Simulation summary

DFT (r2SCAN) predicts that Mg2Ag9Zn [P4/mmm] has an Ag 4d PDOS at EF (states/eV/Ag atom) of 0.041 and a Zn 3d PDOS at EF (states/eV/Zn atom) of 0.004.